Q: What does GGA-PBEsol give for V2MnSn5Si (space group C2) (+3.6% biaxial strain in the (001) plane, other dimensions held) (remark: doubtful)?
A: The density of states N(E) averaged over approximately E<sub>F</sub> ± 0.2 eV is 0.628 states/eV per atom, the spin polarization P close to the Fermi level is -26.49 %, the largest on-site spin moment is 2.927 μB, the total energy per atom referenced to zero strain is 22.91 meV atom⁻¹ and the average in-plane stress (σ<sub>xx</sub> + σ<sub>yy</sub>)/2 (tensile > 0) is 5.009 GPa.

Task: estimate the v2-sregTM result for InAl4P4As (space group I-4).
Answer: directionally averaged hole effective mass (harmonic mean) 0.330 m_e